α-quartz GeO2, carriers: electrons, per-atom: 0.1 | r2SCAN | superconducting critical temperature T_c with 0.1 added electrons per atom in r2SCAN: 13.2 K | T_c (anisotropic, r2SCAN, 0.1 e⁻/atom doping): 13.6 K | r2SCAN electron-phonon coupling constant λ at a doping of 0.1 electrons per atom: 1.13 | r2SCAN logarithmically averaged phonon energy ħω_log with 0.1 added electrons per atom: 13.9 meV
SrSnN2 (R-3m), carriers: electrons, per-atom: 0.1 | r2SCAN | superconducting critical temperature T_c with 0.1 added electrons per atom in r2SCAN: 15.7 K | T_c (anisotropic, r2SCAN, 0.1 e⁻/atom doping): 16.2 K | r2SCAN electron-phonon coupling constant λ at a doping of 0.1 electrons per atom: 0.86 | r2SCAN logarithmically averaged phonon energy ħω_log with 0.1 added electrons per atom: 25.9 meV
GeSi5 (Pbam), carriers: electrons, per-atom: 0.1 | r2SCAN | superconducting critical temperature T_c with 0.1 added electrons per atom in r2SCAN: 0.7 K | T_c (anisotropic, r2SCAN, 0.1 e⁻/atom doping): 0.8 K | r2SCAN electron-phonon coupling constant λ at a doping of 0.1 electrons per atom: 0.40 | r2SCAN logarithmically averaged phonon energy ħω_log with 0.1 added electrons per atom: 20.6 meV
ZnSc2O4 spinel, carriers: electrons, per-atom: 0.1 | r2SCAN | superconducting critical temperature T_c with 0.1 added electrons per atom in r2SCAN: 1.9 K | T_c (anisotropic, r2SCAN, 0.1 e⁻/atom doping): 2.2 K | r2SCAN electron-phonon coupling constant λ at a doping of 0.1 electrons per atom: 0.42 | r2SCAN logarithmically averaged phonon energy ħω_log with 0.1 added electrons per atom: 34.0 meV
chalcopyrite InAlAs2 (I-42d), carriers: electrons, per-atom: 0.1 | r2SCAN (remark: the doped crystal may be unstable) | superconducting critical temperature T_c with 0.1 added electrons per atom in r2SCAN: 6.1 K | T_c (anisotropic, r2SCAN, 0.1 e⁻/atom doping): 6.5 K | r2SCAN electron-phonon coupling constant λ at a doping of 0.1 electrons per atom: 0.84 | r2SCAN logarithmically averaged phonon energy ħω_log with 0.1 added electrons per atom: 11.1 meV
SmRhS3 (Pnma), carriers: electrons, per-atom: 0.1 | r2SCAN | superconducting critical temperature T_c with 0.1 added electrons per atom in r2SCAN: 2.7 K | T_c (anisotropic, r2SCAN, 0.1 e⁻/atom doping): 3.0 K | r2SCAN electron-phonon coupling constant λ at a doping of 0.1 electrons per atom: 0.50 | r2SCAN logarithmically averaged phonon energy ħω_log with 0.1 added electrons per atom: 21.9 meV
HfZr2N4 (Fd-3m), carriers: electrons, per-atom: 0.1 | r2SCAN | superconducting critical temperature T_c with 0.1 added electrons per atom in r2SCAN: 11.4 K | T_c (anisotropic, r2SCAN, 0.1 e⁻/atom doping): 20.6 K | r2SCAN electron-phonon coupling constant λ at a doping of 0.1 electrons per atom: 0.66 | r2SCAN logarithmically averaged phonon energy ħω_log with 0.1 added electrons per atom: 35.8 meV
SiSe2 (Ibam), carriers: electrons, per-atom: 0.1 | r2SCAN | superconducting critical temperature T_c with 0.1 added electrons per atom in r2SCAN: 13.5 K | T_c (anisotropic, r2SCAN, 0.1 e⁻/atom doping): 15.0 K | r2SCAN electron-phonon coupling constant λ at a doping of 0.1 electrons per atom: 1.24 | r2SCAN logarithmically averaged phonon energy ħω_log with 0.1 added electrons per atom: 11.8 meV